trigonal Ni₂Ga₂Sb (P3m1, trigonal) by r²SCAN → shear modulus 21.1 GPa, Young's modulus 59.7 GPa
orthorhombic LuFeCo (Imma, orthorhombic) by r²SCAN → root-mean-square Fermi velocity 4.07 10⁵ m/s, plasma frequency along a 3.55 eV, plasma frequency along b 4.07 eV, plasma frequency along c 3.56 eV
Hf2OsCd (P4/nmm), (001) surface by r²SCAN → work function 3.47 eV
cubic ordered Rb₀.₅Li₀.₅Ba₀.₅Ca₀.₅H₃ (F-43m, cubic) by r²SCAN → energy of formation -0.49 eV/atom
tetragonal MgCd₂MnTe₄ (I-4, tetragonal), interstitial H atom by r²SCAN → binding energy of one added H atom -0.91 eV, volume that one added H atom takes up -2.7 Å³, change of the cell's net moment with one H atom added 1 μB
cubic Mn₂HfAl (Fm-3m, cubic) by r²SCAN → density 8.44 g/cm³, energy above competing phases 105 meV/atom, cohesive energy 4.32 eV/atom, states at Fermi level 0.80 per eV per atom
orthorhombic Ge₂VO₆ (Cmmm, orthorhombic) by r²SCAN+U → density 5.69 g/cm³, energy above competing phases 0 meV/atom
triclinic PdZn₁₅P₃₂ (P1, triclinic) by r²SCAN → net moment 0.00 μB/atom
VSb2I2 (R-3m) by r²SCAN+rVV10 (remark: the magnetic order is undecided) → net moment 0.60 μB/atom
orthorhombic Sr₂MgHfO₅ (Ima2, orthorhombic), (110)-oriented surface by r²SCAN → surface energy 1.22 J/m2
monoclinic BaGeO₃ (P2₁, monoclinic) by r²SCAN → volume 17.7 Å³/atom
orthorhombic CsMgScSe₂S (Cmcm, orthorhombic) by r²SCAN+rVV10 → net moment 0.00 μB/atom
orthorhombic Zr₆Co₅Bi₆ (Pmm2, orthorhombic) by r²SCAN → bulk modulus 120 GPa
monoclinic ordered Ta₀.₇₅Nb₀.₂₅O₅As (P2₁, monoclinic) by r²SCAN → net moment 0.00 μB/atom
monoclinic Bi₂₃MoAs₇Te₂₄Se (Cm, monoclinic) by r²SCAN+rVV10 (remark: the magnetic order is undecided) → net moment 0.06 μB/atom
tetragonal Hf₄SbTe (P4/nmm, tetragonal) by r²SCAN → bulk modulus 120 GPa
CuGaTeS (Cc) by HSE06 → volume 22.9 Å³/atom
orthorhombic Pd₅Zn (Cmcm, orthorhombic) by r²SCAN → energy of formation -0.20 eV/atom
orthorhombic AlGe₂As (P222₁, orthorhombic) by r²SCAN+rVV10 → volume 23.1 Å³/atom
trigonal Ti₂NbBC₂O (P-3m1, trigonal) by r²SCAN → net moment 0.00 μB/atom
tetragonal TiTa₃Al₈ (P4/mmm, tetragonal) by r²SCAN (remark: the magnetic order is undecided) → net moment 0.02 μB/atom
Zn3BN3 (P63/m) by r²SCAN → energy of formation -0.37 eV/atom
monoclinic SrYGaGeO₆ (Pc, monoclinic) by r²SCAN+rVV10 → shear modulus 100 GPa, Young's modulus 256 GPa
monoclinic MgIn₂SnN₄ (Pc, monoclinic), (010)-oriented surface by the study of adsorption in HSE06 (starting from r²SCAN+rVV10's structures) → adsorption energy of S by HSE06 -0.27 eV